Computed values

At the HSE06 level, Al6Ca4O12S (space group I-43m, No. 217) shows a calculated band gap of 4.96 eV.

At the RPBE level, the (0001) surface of BaRh (space group P-3m1, No. 164) (slab: large) shows an adsorption energy of H by RPBE of -0.63 eV.

At the HSE06+D3 level, OSb2Se2 (space group P4/nmm, No. 129) shows a net moment of 0.00 μB/atom.

According to r2SCAN, CaCu2O4 (space group I4_1/a, No. 88) has a density of 5.02 g/cm³, an energy above competing phases of -76 meV/atom and a cohesive energy of 4.54 eV/atom.

At the r2SCAN+rVV10 level, the (010) surface of BiCu2KS3 (space group P-1, No. 2) shows an ionization energy of 4.34 eV.

At the r2SCAN+U level, a neutral O vacancy in CaNiSi2O6 (space group C2/c) shows a change of the net moment by a vacancy of 0.00 μB.

According to r2SCAN, tetragonal yttrium pyrogermanate has a calculated band gap of 4.60 eV.

According to HSE06, O4PdSb (space group I4_1md, No. 109) has a calculated band gap of 0.00 eV.

According to r2SCAN, BiLaMg4O8 (space group P222_1, No. 17) (spin polarisation off) has a volume of 12.9 Å³/atom.

At the r2SCAN level, AlN2Zr4 (space group Cmcm, No. 63) shows a bulk modulus of 168 GPa.

According to r2SCAN, Ca3Co4Ge4 (space group I-43m, No. 217) has a largest atomic moment of 1.04 μB, a magnetisation of 0.00 T, a size of the spin polarisation at Fermi level of 0.00 % and a lead of parallel spins over the best other order of -29 meV per magnetic atom.

According to HSE06, B2Se7Tl2 (space group C2/c, No. 15) has a calculated band gap of 2.13 eV.